DFT results

At the r2SCAN level, PtZn2Cu4 (R3m) (on the lattice of NiZn2Cu4) shows an electronic density of states near the Fermi level (within about 0.2 eV) of 0.305 states/eV per atom.
According to PBEsol, V3Te2Se2 (C2/m, monoclinic) (ferromagnetic (010) sheets with alternating magnetization) has a theoretical density of 7.029 g/cc and a mean nearest-neighbour distance of 2.499 Å.
At the PBEsol level, Ta4RhFe3 (P4/mmm, tetragonal) ([100], [001] shear strain component = +2.25%) shows a mean nearest-neighbour distance of 2.611 Å, a d_min(Fe–first shell) of 2.592 Å and a first-shell Fe bond distance (max.) of 2.710 Å.
According to PBEsol, iron(II) selenide (P63/mmc, hexagonal) has an electronic density of states near the Fermi level (within about 0.2 eV) of 1.065 states/eV per atom, an average v_F of 2.733 10⁵ m/s, a spin polarisation of the electronic states near the Fermi level of -37.40 % and a maximum spin magnetic moment on a single atom of 1.814 μB.
According to PET-OMat-S (machine-learned potential), ZrPd2In5 (I4/mmm, tetragonal) has a V/N of 20.6 Å³/atom.
At the EV93 level, NaMnVF6 (P312, trigonal) shows a magnetization M of 0.78 Bohr magnetons per atom.
According to LDA, HfTa3Zn8 (P3m1, trigonal) has a calculated energy band gap of 0.00 eV.
At the TASK level, H4CuO2Cl2 (Pmna, orthorhombic) (at 2.5 GPa) (remark: doubtful) shows an orientationally averaged effective hole mass (harmonic average) of 3.485 m_0.